Na2ZnSiS4 [I-4]
functional: optB88-vdW
ΔE_f: -1.12 eV atom⁻¹

HgNa₂Se₄Si [I4̄2m]
functional: r2SCAN+D3(BJ)-ATM
average ε_∞: 5.447
orientationally averaged refractive index in the long-wavelength limit: 2.334

AuNiTi₂ [P4mm], biaxially strained by +1.2% in the (100) plane
functional: HSEsol
calculated band gap E_g: 0.00 eV

BeO₄Zn₃ [I4̄2m], under 5 GPa pressure
functional: r²SCAN
remark: without LO-TO splitting
highest-frequency Γ mode without LO–TO splitting: 710 cm⁻¹

GeO₄Ti [Cc], biaxially strained by -1% in the (100) plane
functional: r²SCAN
lowest zone-centre optic mode frequency (negative when imaginary): 23.48 cm⁻¹

Ba3SrI4Br4 [Pm]
functional: optB88-vdW
remark: doubtful: it includes the strain energy of another functional's geometry
ΔH_mix relative to BaIBr (Pnma) and SrIBr (Pnma): 3.555 meV atom⁻¹

TiMo3S4Te4 [P3m1], +1% uniaxial strain along [11-20]
functional: r2SCAN+D3(BJ)
mean ε_trans: -0.258 %

AlSeSn [P4/nmm]
functional: PBEsol
remark: without LO-TO splitting
highest-frequency Γ mode without LO–TO splitting: 190 cm⁻¹

AsF₅KORb [Imm2]
functional: PBEsol
mean atomic volume: 16.7 Å³/atom

VTiGe [P-62m]
functional: PBEsol
mean atomic volume: 14.8 Å³/atom

SSeTi₂ [Imma], in the Zr₂SeS lattice
functional: HSE06
calculated band gap E_g: 0.00 eV

Mg₄SSe₂Te [P4̄m2], +0.8% uniaxial strain parallel to [110]
functional: PBEsol
lowest zone-centre optic mode frequency (negative when imaginary): 47.58 cm⁻¹
average ε_∞: 4.924
orientationally averaged refractive index in the long-wavelength limit: 2.219

Li₂Mg₂PSb [P4mm]
functional: HSE06
calculated E_g^dir: 1.385 eV

Al₃BaGaO₈Sr [P3]
functional: PBEsol
B_0: 102 GPa

La₂MgNZn [P4/mmm], under 4.5 GPa pressure
functional: PBEsol
DOS within ~0.2 eV of E_F: 0.681 states/eV per atom

hcp metallic silver
functional: HSE06
remark: without LO-TO splitting
highest-frequency Γ mode without LO–TO splitting: 162 cm⁻¹

Rh₃SbZn₂ [P3̄m1]
functional: HSE06
remark: without LO-TO splitting
highest-frequency Γ mode without LO–TO splitting: 206 cm⁻¹

Nb₂S₈SnTi [P1̄], +1.5% uniaxial strain parallel to [001]
functional: HSE06+D3(BJ)
mean atomic volume: 19.5 Å³/atom

Cd₃Pd₂ [P3̄m1]
functional: r2SCAN+rVV10
mean atomic volume: 19.3 Å³/atom

zinc carbodiimide (ZnCN₂) [R3̄m]
functional: LAK
effective mass of electrons: 0.65 m_0

CoFeNi₄Ta₂ [Cmmm]
functional: PET-OMat-S (machine-learned potential)
mean atomic volume: 12.4 Å³/atom

Ga₂N₄SnZn [Pm]
functional: MACE-MPA-0+D3(BJ) (machine-learned potential)
mean atomic volume: 12.6 Å³/atom

Li4NF [R-3m]
functional: HSE06
mass density: 1.705 g/cm^3
avg. NN distance r_NN: 1.987 Å
unit-cell edge length a: 3.431 Å
cell parameter along the c axis: 17.41 Å
F-site bond length averaged over the 6 nearest neighbours: 2.222 Å

CdHg₄SeTe₄ [R3m], +2.4% shear deformation between [112̄0] and [0001]
functional: PBEsol
ΔE vs. the undeformed cell: 0.698 meV atom⁻¹
τ_shear: 0.281 GPa